Simulation summary

When La_i in amorphous Ga₂O₃ (electron chemical potential at midgap) is calculated with DFT-r2SCAN (remark: not checked against measurements; a learned potential made the glass), the stable charge state q is 3 e. When Ru_i in amorphous Hf₂Si₂O₅N₂ (electron chemical potential at midgap) is calculated with DFT-r2SCAN (remark: not checked against measurements; a learned potential made the glass), the stable charge state q is 1 e. When a-SiOₓ with x = 1.5 and one extra Ca atom (electron chemical potential at midgap) is calculated with HSE06 on r²SCAN geometries (remark: not checked against measurements; the glass is a bond-switching model), the stable charge state q is 2 e. We ran r²SCAN+rVV10 on r²SCAN geometries on an interstitial Na impurity in a-Si:H with hydrogen concentration of 10 at.% (electron chemical potential at midgap) (remark: not checked against measurements; a learned potential made the glass) and found that its stable charge state q is 1 e. When La_i in amorphous LaAlO₃ (electron chemical potential at midgap) is calculated with DD-PBE0 on r²SCAN geometries (remark: not checked against measurements; a learned potential made the glass), the stable charge state q is 3 e. We ran DD-PBE0 on r²SCAN geometries on an interstitial Ru impurity in hydrogenated silicon carbonitride dielectric (amorphous SiCN:H, [H] = 21 at.%) (electron chemical potential at midgap) (remark: not checked against measurements; the glass is a bond-switching model; the guest binds to a flaw of the glass in some cells) and found that its stable charge state q is 0.00 e. When one additional Cu atom in an amorphous SiO₂ network carrying one OH group per six Si atoms (electron chemical potential at midgap) is calculated with DD-PBE0 on r²SCAN geometries (remark: not checked against measurements; the glass is a bond-switching model), the stable charge state q is 1 e. When a single Zn impurity atom in densified SiO₂ glass (electron chemical potential at midgap) is calculated with DFT-r2SCAN (remark: not checked against measurements; the glass is a bond-switching model; no lower charge was tried), the stable charge state q is 0.00 e. We ran DD-PBE0 on r²SCAN geometries on an extra Cu atom in amorphous Si4O5N2 (Fermi level at mid-gap) (remark: not checked against measurements; a learned potential made the glass) and found that its stable charge state q is 1 e. When an extra Na atom in amorphous SiO2 (Fermi level at mid-gap) is calculated with HSE06 on r²SCAN geometries (remark: not checked against measurements; a learned potential made the glass), the stable charge state q is 1 e. When a-SiOₓ with x = 1.75 and one extra Al atom (electron chemical potential at midgap) is calculated with HSE06 on r²SCAN geometries (remark: not checked against measurements; the glass is a bond-switching model), the stable charge state q is 1 e. When interstitial B in the core of the full 60° dislocation of silicon [Fd-3m, #227] (Burgers vector 1/2⟨110⟩, line along ⟨110⟩, glide plane (111), core structure: glide set, with a 5/7 ring and its core atoms paired along the line, one defect per 15.4 Å of line) is calculated with HSE06 on r²SCAN geometries (remark: not checked against measurements), the most stable charge state at the dislocation core with the Fermi level at mid-gap is -1 e, the most stable charge state in the bulk with the Fermi level at mid-gap is 1 e, the charge transition level ε(+1/-1) at the dislocation core, relative to the bulk VBM is 0.39 eV and the (+1/-1) transition level above the bulk valence band maximum for the defect in bulk material is 0.89 eV. When Ru_i in amorphous Ga₂O₃ (electron chemical potential at midgap) is calculated with DD-PBE0 on r²SCAN geometries (remark: not checked against measurements; a learned potential made the glass), the stable charge state q is 3 e. When Mn_i in amorphous SiO₂ (electron chemical potential at midgap) is calculated with PBEsol on r²SCAN geometries (remark: not checked against measurements; a learned potential made the glass), the stable charge state q is 2 e. When an extra Ca atom in hydrogenated amorphous silicon carbonitride (SiCN:H) with 39% H (Fermi level at mid-gap) is calculated with DFT-r2SCAN (remark: not checked against measurements; the glass is a bond-switching model; no lower charge was tried), the stable charge state q is 0.00 e. We ran HSE06 on r²SCAN geometries on an extra Sn atom in fluorosilicate glass (SiOF) with 7% F (electron chemical potential at midgap) (remark: not checked against measurements; the glass is a bond-switching model) and found that its stable charge state q is 1 e.